Calculated properties

Within PBE0-D3(BJ), the gas-phase reaction PEt3 + NH3 → PEt2(NH2) + C2H6 (remark: not checked against measurements) is found to have a reaction enthalpy at 298 K of -18.0 kJ/mol and a reaction entropy at 298 K and 1 bar of 12 J/(mol K).